Computed values

As-containing Si(001) at −4% strain in equilibrium with a reservoir of H at Δμ = −0.22 eV
functional: r²SCAN
surface energy per unit area: 0.510 J m-2
potential at the clearing threshold: -1.02 eV
average surface stress τ_avg: 1.07 N/m
distance in μ from phase coexistence: 0.12 eV
ΔE (segregation): -0.903 eV